Simulation summary

GGA-PBEsol run on MnPt8Fe7 (Cmmm) finished: theoretical band gap = 0.00 eV
r²SCAN run on BaHgPb (C2/m), +4.5% biaxial strain in the (001) plane finished: lattice constant a = 12.77 Å, lattice constant b = 5.568 Å, lattice constant c = 8.729 Å, density = 8.443 g/cm³, mean distance to the nearest neighbour = 3.229 Å, shortest distance from Pb to its first shell of neighbours = 3.136 Å
vdW-DF2 run on WTaN2 (Pmm2) (remark: without LO-TO splitting) finished: highest zone-center phonon frequency = 558 cm⁻¹
LDA run on wolframite-type zinc tungstate (remark: doubtful: it includes the strain energy of another functional's geometry) finished: formation energy = -2.22 eV per atom [lab value: formation enthalpy = -293 kcal/mol (298 K)]
GGA-PBE run on NbZrN2 (P4/mmm), under biaxial strain of -3% in the (001) plane finished: density of states within about 0.2 eV of the Fermi level = 0.381 states/eV per atom, mean Fermi velocity = 9.192 10⁵ m/s
LDA run on AuCaAs (P63/mmc) (remark: doubtful: it includes the strain energy of another functional's geometry) finished: formation energy = -0.91 eV per atom
GGA-PBEsol run on Au2Sc3CsTe6 (C2/m), -1.5% strain applied along the [010] axis finished: theoretical band gap = 0.00 eV
HSE run on HfTiO4 (I-4m2) finished: theoretical band gap = 3.65 eV [lab value: HfTiO4 (orthorhombic, Pbcn): optical gap = 3.42 eV (film, as deposited, indirect allowed transition, XPS Hf:Ti 0.48:0.52, optical absorption)]